{"compound": "K2TaNbO6", "space_group": "P4mm", "system": "-2% biaxial strain in the (001) plane", "method": "vdW-DF-C09", "remark": "doubtful", "hole mass (harmonic mean over directions) [m_e]": 1.458}